With LAK with a full core hole on r2SCAN geometries, we obtain for an O atom (neighbours Ga at 1.83 Å (which has 4 O), Zn at 1.98 Å (4 O), In at 2.09 Å (5 O)) in low-density a-InGaZnO$_4$ model with ρ = 4.75 g·cm⁻³ (quenched sample no. 7, free of defects, convolved with a 1 eV broadening function, energies calibrated on the observed peak of ZnO) (remark: not checked against measurements; a learned potential made the glass) an O K-edge XAS peak cross-section (1st of 4 peaks) of 0.98 Mb, an absolute height of the 2nd of 4 peaks in the oxygen K-edge absorption spectrum of 0.68 Mb, an O K-edge absorption cross section at the 3rd of 4 peaks of 0.57 Mb and an O K-edge NEXAFS peak height (absolute cross section, 4th of 4 peaks) of 0.42 Mb.